Calculated properties

Q: What does r2SCAN+rVV10 give for a 4-atom In cluster on α-cristobalite SiO2(101) with 2.4 OSiMe3 and 2.4 OH per nm² (unreacted with the surface) (remark: this method missed its lab check; may include a change of the surface itself; an atom lies within the surface; the flat form isn't level)?
A: The energy of the heaped or upright form less the flat-lying form is -0.21 eV.

Task: estimate the PBEsol result for niobium cluster containing 5 atoms, supported on rhodium(111) (adsorbed without reacting with the surface) (remark: the same calculation in r2SCAN+rVV10 missed its lab check).
Answer: energy of the heaped or upright form less the flat-lying form 1.04 eV

Task: estimate the PBEsol result for bismuth cluster (n = 6) on a bare TiC(100) substrate (adsorbed without reacting with the surface) (remark: the same calculation in r2SCAN+rVV10 missed its lab check; a larger cell may hold a lower, longer shape).
Answer: energy of the heaped or upright form less the flat-lying form 0.91 eV

Task: estimate the PBEsol result for a cluster of 3 Mg atoms on the clean rutile TiO2(110) surface (adsorbed without reacting with the surface) (remark: the same calculation in r2SCAN+rVV10 missed its lab check; the program warned about an electronic state; depends on the slab's thickness).
Answer: energy of the heaped or upright form less the flat-lying form 0.91 eV

Task: estimate the r2SCAN+rVV10 result for a 4-atom Pd cluster on Pt(111) (unreacted with the surface) (remark: this method missed its lab check; the program warned about an electronic state).
Answer: energy of the heaped or upright form less the flat-lying form 1.24 eV

Q: What does PBEsol give for bismuth cluster (n = 5) on a bare TaC(100) substrate (adsorbed without reacting with the surface) (remark: the same calculation in r2SCAN+rVV10 missed its lab check)?
A: The energy of the heaped or upright form less the flat-lying form is -0.26 eV.

Task: estimate the RPBE result for a 6-atom Fe cluster on Cu(111) (unreacted with the surface) (remark: the same calculation in r2SCAN+rVV10 missed its lab check).
Answer: energy of the heaped or upright form less the flat-lying form -0.24 eV

Task: estimate the r2SCAN+rVV10 result for Nb_5 on bare CoSi2(111) terminated by a Si-Co-Si trilayer (adsorbed without reacting with the surface) (remark: this method missed its lab check; a larger cell may hold a lower, longer shape; rests on an intact structure that is metastable against reacting with the surface; the flat form isn't level).
Answer: energy of the heaped or upright form less the flat-lying form 0.05 eV

Q: What does HSE06+D3(BJ)//r2SCAN+rVV10 give for a 2-atom Sb cluster on monolayer 1T-PtSe2 (unreacted with the surface) (remark: the same calculation in r2SCAN+rVV10 missed its lab check)?
A: The energy of the heaped or upright form less the flat-lying form is 0.36 eV.

Task: estimate the RPBE result for a 6-atom Mn cluster on TiN(111), with a full layer of O in the places of the next N (unreacted with the surface) (remark: the same calculation in r2SCAN+rVV10 missed its lab check; a larger cell may hold a lower, longer shape; an idealized termination).
Answer: energy of the heaped or upright form less the flat-lying form -0.46 eV

Task: estimate the rev-vdW-DF2 result for a 5-atom Ru cluster on hydroxylated monoclinic HfO2(-111), with 2.3 terminal OH and 2.3 bridging OH per nm² (unreacted with the surface) (remark: the same calculation in r2SCAN+rVV10 missed its lab check; rests on an intact structure that is metastable against reacting with the surface; the flat form isn't level).
Answer: energy of the heaped or upright form less the flat-lying form -0.94 eV

Q: What does PBEsol give for the Sn_4 cluster on a 1T-SnS2 monolayer (adsorbed without reacting with the surface) (remark: the same calculation in r2SCAN+rVV10 missed its lab check)?
A: The energy of the heaped or upright form less the flat-lying form is 0.22 eV.

Task: estimate the r2SCAN+rVV10 result for niobium cluster (n = 4) on a bare ZrN(100) substrate (adsorbed without reacting with the surface) (remark: this method missed its lab check; the program warned about an electronic state).
Answer: energy of the heaped or upright form less the flat-lying form 3.12 eV

Task: estimate the r2SCAN+rVV10 result for Nb_4 on graphene (adsorbed without reacting with the surface) (remark: this method missed its lab check).
Answer: energy of the heaped or upright form less the flat-lying form -0.42 eV

Task: estimate the PBEsol result for Mg_4 on bare wz-ZnO(10-10) (adsorbed without reacting with the surface) (remark: the same calculation in r2SCAN+rVV10 missed its lab check; rests on an intact structure that is metastable against reacting with the surface; the flat form isn't level).
Answer: energy of the heaped or upright form less the flat-lying form 0.08 eV

Q: What does r2SCAN+rVV10 give for Pd_4 cluster on monolayer MoSe2 (adsorbed without reacting with the surface) (remark: this method missed its lab check)?
A: The energy of the heaped or upright form less the flat-lying form is -0.09 eV.

Task: estimate the PBEsol result for Fe_6 cluster on monolayer WS2 (adsorbed without reacting with the surface) (remark: the same calculation in r2SCAN+rVV10 missed its lab check; the flat form isn't level).
Answer: energy of the heaped or upright form less the flat-lying form -2.01 eV

Task: estimate the PBEsol result for Mo_2 cluster on monolayer MoTe2 (adsorbed without reacting with the surface) (remark: the same calculation in r2SCAN+rVV10 missed its lab check; the cluster lies on the sheet's other side; rests on an intact structure that is metastable against reacting with the surface).
Answer: energy of the heaped or upright form less the flat-lying form -0.06 eV

Q: What does PBEsol give for rhenium cluster (n = 4) on a bare AlN(10-10) substrate (adsorbed without reacting with the surface) (remark: the same calculation in r2SCAN+rVV10 missed its lab check)?
A: The energy of the heaped or upright form less the flat-lying form is 0.65 eV.

Task: estimate the r2SCAN+rVV10 result for a 2-atom Fe cluster on monolayer 1T-HfS2 (unreacted with the surface) (remark: this method missed its lab check; rests on an intact structure that is metastable against reacting with the surface).
Answer: energy of the heaped or upright form less the flat-lying form 0.98 eV

Q: What does rev-vdW-DF2 give for a 2-atom Fe cluster on Si(111), with one CH3 on each top Si atom (unreacted with the surface) (remark: the same calculation in r2SCAN+rVV10 missed its lab check; an atom lies within the surface; the lowest form lies wholly beneath the top layer; the flat form isn't level)?
A: The energy of the heaped or upright form less the flat-lying form is 1.39 eV.

Q: What does PBEsol give for a 3-atom Ag cluster on β-Si3N4(10-10) with 4.5 NH2 and 4.5 NH per nm² (adsorbed without reacting with the surface) (remark: the same calculation in r2SCAN+rVV10 missed its lab check; may include a change of the surface itself)?
A: The energy of the heaped or upright form less the flat-lying form is 0.56 eV.

Task: estimate the PBEsol result for a 5-atom Mg cluster on bare Ge(100), with buckled dimers (p(2×2)) (unreacted with the surface) (remark: the same calculation in r2SCAN+rVV10 missed its lab check; an atom lies within the surface; may include a change of the surface itself; a larger cell may hold a lower, longer shape; the flat form isn't level).
Answer: energy of the heaped or upright form less the flat-lying form 0.89 eV

Task: estimate the r2SCAN+rVV10 result for a 3-atom Mg cluster on bare C54-TiSi2(001) (adsorbed without reacting with the surface) (remark: this method missed its lab check; rests on an intact structure that is metastable against reacting with the surface; the thin slab distorts; the surface is metastable, as it has a lower form).
Answer: energy of the heaped or upright form less the flat-lying form 1.47 eV